Formula, System, Functional, Remark, Result
β-Si3N4(0001) surface with 6.0 OH and 6.0 NH groups per nm², "N atom (in C12H33HfN4; bonded to 2 C and Hf; one of 3 alike) of reacted Hf(NEtMe)4 (turned into C12H33HfN4 (with H from the slab, on O)), θ = 0.67 nm⁻²", PBEsol ΔSCF on r2SCAN+rVV10 geometries, "its lab check passed, but had no case like this; the surface is metastable, as it has a lower form; other products may be lower", "EB(N 1s) (adsorbate-free surface E_vac = 0, calibrated to one experimental line) 403.29 eV; nitrogen 1s core-electron binding energy shift (ΔCEBE) from the same level in the substrate 0.38 eV"
surface-hydroxylated m-HfO2(-111) (2.3 OH_t and 2.3 OH_br per nm²), "N atom (in C6H17HfN3; bonded to 2 C and Hf) of the adsorbed product of the step O-Hf(NMe2)3* + O → O-Hf(NMe2)2(NMeCH2)* + OH (earlier: Hf(NMe2)4 binds at O-H and loses NMe2 as HNMe2), θ = 0.76 nm⁻²", HSE06 ΔSCF on r2SCAN+rVV10 geometries, "its lab check passed, but had no case like this; the product may have lower forms", "EB(N 1s) (adsorbate-free surface E_vac = 0, calibrated to one experimental line) 402.74 eV"